(10-10)-oriented trigonal Pd$_7$Ag$_2$ surface (#162)
functional: RPBE
surface energy: 1.11 J/m²

DyBiTe3 (R3m), (01-18) surface
functional: r2SCAN+rVV10
surface energy: 0.49 J/m²

CuCdVO4 (Cmcm), (112) surface
functional: DFT (r2SCAN)
surface energy: 0.71 J/m²

(021)-oriented orthorhombic La$_2$Al$_4$O$_9$ surface (#55)
functional: DFT (r2SCAN)
surface energy: 1.16 J/m²

(20-21)-oriented hexagonal ε-NbN surface
functional: DFT (r2SCAN)
surface energy: 1.56 J/m²

(21-30)-oriented hexagonal Ho$_3$Er$_3$MnBi$_2$ surface (#189)
functional: DFT (r2SCAN)
surface energy: 0.96 J/m²

LaMg6Ag4 (P-6m2), (11-20) surface
functional: DFT (r2SCAN)
surface energy: 0.88 J/m²

D019 Fe3Sn (P63/mmc), (10-10) surface
functional: DFT (r2SCAN)
surface energy: 1.18 J/m²